Simulation summary

According to GGA-PBEsol, pyrophanite (MnTiO3) (space group R-3) (remark: not the ground state) has an electron band mass of 1.82 m0.